Calculated properties

Crystal; System; Theory; Remark; Result
the reaction MoO2(NH3)Br* → MoO2(HBr)(NH2)* on Mo/N-terminated β-Mo2N(001); -; optB88-vdW//rev-vdW-DF2; this method puts whole depositions too far uphill; ΔrE for separately adsorbed species 1.40 eV
clean Si(100)-p(2×2) surface with asymmetric dimers; "surface Si atom (bonded to 3 Si, and to Cl of the adsorbate; 0.3 Å below the adsorbate-free surface's top heavy atom; one of 2 alike) beside reacted PCl3 (split into P (on Si) and 3 × Cl (on Si)), adsorbate coverage of 0.85 per nm²"; r2SCAN+rVV10; other products may be lower; "shortest Si–Si bond length 2.36 angstrom; d_max(Si–Si) 2.42 angstrom; r(Si_surf–Cl_ads) 2.07 angstrom"